Calculated properties

DFT-PBE predicts that the ordered Ta0.5Nb0.5As0.5P0.5(100) surface (space group Imm2) (11.8 Å thick layer) has a density of states within about 0.2 eV of the Fermi level of 0.452 states/eV per atom.
DFT-PBE predicts that the CaNi2Ge2(100) surface (space group I4/mmm) (4.0 Å thick layer) has a density of states within about 0.2 eV of the Fermi level of 0.676 states/eV per atom.
DFT (LDA) gives the (10-10) surface of SiC (space group P63/mmc) (9.9 Å film) a density of states within about 0.2 eV of the Fermi level of 0.414 states/eV per atom.
DFT-PBE predicts that the PdNiGeSi(100) surface (space group Pmn21) (7.0 Å thick layer) has a density of states within about 0.2 eV of the Fermi level of 0.421 states/eV per atom.
optB88-vdW gives an isolated sheet of PbSi3C3Sn (space group R3m) (2 ML) a density of states within about 0.2 eV of the Fermi level of 0.221 states/eV per atom.
DFT (r2SCAN) gives the MnFeNi2(100) surface (space group I-4m2) (3.6 Å thick layer) a density of states within about 0.2 eV of the Fermi level of 0.851 states/eV per atom and a largest spin moment on one atom of 4.135 μB.
rev-vdW-DF2 gives the B11 ZrAg(110) surface (7.3 Å thick layer) a density of states within about 0.2 eV of the Fermi level of 0.970 states/eV per atom.
WC gives the hcp Ag(0001) surface (9.7 Å thick layer) a density of states within about 0.2 eV of the Fermi level of 0.310 states/eV per atom.
DFT-PBEsol gives the Hf4AuZn(100) surface (space group C2/m) (5.7 Å thick layer) a density of states within about 0.2 eV of the Fermi level of 2.097 states/eV per atom.
PW91 gives a thin (10-10)-oriented layer of PdTe2 (roughly 11 Å in thickness, outermost Te sites occupied by Se) a density of states within about 0.2 eV of the Fermi level of 0.521 states/eV per atom.
DFT-PBE predicts that the (010) surface of HfTiSi2 (space group P21/m) (3.7 Å film) has a density of states within about 0.2 eV of the Fermi level of 0.740 states/eV per atom.
DFT-PBE gives Au5Ag (space group C2/m) a density of states within about 0.2 eV of the Fermi level of 0.266 states/eV per atom.
DFT-PBE predicts that the RuNi(11-20) surface (space group R-3m) (7.9 Å thick layer) has a density of states within about 0.2 eV of the Fermi level of 1.851 states/eV per atom.
PBE+D3(BJ) predicts that the (111) surface of Au (space group Fm-3m) (14.5 Å film) has a density of states within about 0.2 eV of the Fermi level of 0.300 states/eV per atom.
DFT-PBE predicts that the alpha-Fe(110) surface (8.0 Å thick layer) (remark: doubtful) has a density of states within about 0.2 eV of the Fermi level of 1.145 states/eV per atom.
DFT (LDA) gives ordered Sn0.5Ge0.5Se2 (space group P2/m) (remark: doubtful) a density of states within about 0.2 eV of the Fermi level of 0.190 states/eV per atom.
DFT-PBEsol gives the In(111) surface (space group Im-3m) (7.7 Å thick layer) (remark: doubtful) a density of states within about 0.2 eV of the Fermi level of 0.452 states/eV per atom.
rev-vdW-DF2 predicts that a sheet of Ta2PdS6 (space group C2/m) (1 layer) has a density of states within about 0.2 eV of the Fermi level of 0.141 states/eV per atom.
DFT (LDA) gives the CuPt(110) surface (space group P4/mmm) (5.9 Å thick layer) a density of states within about 0.2 eV of the Fermi level of 1.055 states/eV per atom.
DFT-PBEsol predicts that the IrCo3Ni2(10-10) surface (space group P-3m1) (8.8 Å thick layer) has a density of states within about 0.2 eV of the Fermi level of 1.279 states/eV per atom, a spin polarisation near the Fermi level of -53.88 % and a largest spin moment on one atom of 1.880 μB.
DFT-PBE predicts that InSb (space group Pmmn) has a density of states within about 0.2 eV of the Fermi level of 0.615 states/eV per atom and a mean Fermi velocity of 8.076 10⁵ m/s.
DFT (LDA) gives the Ti2CN(110) surface (space group P4/mmm) (6.4 Å thick layer) a density of states within about 0.2 eV of the Fermi level of 0.316 states/eV per atom.
DFT-PBE gives the orthorhombic PtSi(010) surface (space group Pnma) (3.6 Å thick layer) a density of states within about 0.2 eV of the Fermi level of 0.609 states/eV per atom.
r2SCAN+rVV10 gives the ZrSi2(001) surface (space group Cmcm) (9.1 Å thick layer) (remark: doubtful) a density of states within about 0.2 eV of the Fermi level of 0.308 states/eV per atom.
DFT-PBEsol gives D019 MoCo3 a density of states within about 0.2 eV of the Fermi level of 0.916 states/eV per atom, a spin polarisation near the Fermi level of -1.90 % and a largest spin moment on one atom of 0.261 μB.
DFT (LDA) gives InGa2SbAs2 (space group P3m1) (remark: doubtful) a density of states within about 0.2 eV of the Fermi level of 0.030 states/eV per atom.
DFT-PBE predicts that the (001) surface of rock-salt ZrN (space group Fm-3m) (15.9 Å film) has a density of states within about 0.2 eV of the Fermi level of 0.329 states/eV per atom.
DFT (LDA) predicts that the hcp Cu(0001) surface (space group P63/mmc) (22.7 Å thick layer) has a density of states within about 0.2 eV of the Fermi level of 0.307 states/eV per atom.
LDA (VWN) gives the Ta(110) surface (space group Im-3m) (13.9 Å thick layer) a density of states within about 0.2 eV of the Fermi level of 1.323 states/eV per atom.
DFT-PBE gives the Ni3Sn4(001) surface (space group C2/m) (15.0 Å thick layer) a density of states within about 0.2 eV of the Fermi level of 0.561 states/eV per atom.
vdW-DF-C09 gives FeSe (space group P4/nmm) (remark: doubtful) a density of states within about 0.2 eV of the Fermi level of 0.738 states/eV per atom and a mean Fermi velocity of 2.454 10⁵ m/s.
vdW-DF-C09 gives the FeTi2S4(001) surface (space group C2/m) (10.1 Å thick layer) a density of states within about 0.2 eV of the Fermi level of 0.522 states/eV per atom.